According to PBE, VNbO4 in P21/c (spins alternating (001) planes) has an atomic volume of 11.2 A^3/atom.